Calculated properties

| compound | case | theory | remark | E_a(molecular desorption, 400 °C) in the Arrhenius rate law [eV] | decadic logarithm of the molecular desorption rate constant in s⁻¹ at 250 °C | decadic logarithm of the molecular desorption rate constant in s⁻¹ at 400 °C | decadic logarithm of the molecular desorption rate constant in s⁻¹ at 550 °C |
|---|---|---|---|---|---|---|---|
| amorphous SiO2 with 4.1 OH per nm² | MoCl5 adsorbed on a full inhibitor layer of phenol (bound by phenol + OH* → C6H5O* + H2O; 4.1 per nm²), less one molecule per cell,, 1.45 nm² cell | transition-state theory on optB88-vdW//r²SCAN+rVV10 | not checked against measurements; one patch of a glass that a learned potential made; the slab has a lower form; with estimated vibrations | 0.73 | 9.5 | 11.1 | 12.1 |
| bare TiN(100) slab | MoCl5 adsorbed on a full inhibitor layer of benzoic acid (bound by PhCOOH → C7H5O2* + ½ H2; 5.6 per nm²), less one molecule per cell,, cell footprint 1.78 nm² | transition-state theory on rev-vdW-DF2//r²SCAN+rVV10 | not checked against measurements; each molecule is taken to wait as the bound ion; the adsorbed precursor is ionized, so this holds only at about one per cell; with estimated vibrations | 1.45 | 2.9 | 6.0 | 8.0 |